Fe-Co compound Fe13Co3 in No. 123 by r2SCAN → bulk modulus B_0 192 GPa
Sr-Pt-Al compound Sr2Pt4Al5 in No. 69 by r2SCAN → elastic stiffness C44 40.7 GPa, elastic stiffness C55 42.5 GPa, elastic stiffness C66 19.2 GPa
barium zinc hydride BaZn2H6 in No. 12 by r²SCAN shifted to the HSE06 gap → refractive index (589 nm, 14° from c) 2.07, n(589 nm) at 22° from the a axis 2.13, real part of the refractive index for E ∥ b at 589 nm 2.17
Sc-Rh-Ga compound ScRh5Ga4 in No. 123 by r2SCAN → imaginary dielectric function ε_2 (interband only) at 3 eV 14, imaginary dielectric function ε_2 (interband only) at 5 eV 9.1
B6 Cd4 O13 in No. 217 by r²SCAN+SOC → bandgap (r2SCAN, SOC included) 2.97 eV
N2 Ni1 S2 in No. 12 by r²SCAN+rVV10 → Bader partial charge averaged over Ni sites 0.75 e, Bader partial charge averaged over N sites -0.01 e, Bader partial charge averaged over S sites -0.37 e
potassium sodium chromium oxide K2NaCrO4 in No. 82 by r²SCAN+U → K 3p PDOS per atom integrated over occupied states 5.9, potassium 3p band centre (filled states only, valence band top at zero) -14.18 eV, Cr 3d PDOS per atom integrated over occupied states 3.9, chromium 3d band centre (filled states only, valence band top at zero) -4.93 eV, O 2p PDOS per atom integrated over occupied states 5.0, oxygen 2p band centre (filled states only, valence band top at zero) -3.79 eV
Ba2SrAg3O6 in P4/mmm by r2SCAN → shear modulus 30.5 GPa, modulus of elasticity 81.4 GPa, Poisson coefficient 0.33, density 6.27 g/cm^3, B 78.7 GPa, universal elastic anisotropy index 2.5
Ca-Au-In-Ga compound CaAuInGa in No. 12 by r2SCAN → optical dielectric constant (real part, 633 nm) -3.1, imaginary part of the dielectric constant at a wavelength of 633 nm 21
Ca2 I2 Po1 in No. 164 by r2SCAN → r2SCAN gap without SOC 2.63 eV
barium nickel phosphide BaNi5P3 in No. 63 by r2SCAN → Ba 5d projected DOS at the Fermi level (states/eV per Ba atom) 0.28, Ni 3d projected DOS at the Fermi level (states/eV per Ni atom) 0.63, P 3p projected DOS at the Fermi level (states/eV per P atom) 0.38
As3 P1 Sn4 in No. 123 by r2SCAN → computed band gap with SOC 0.00 eV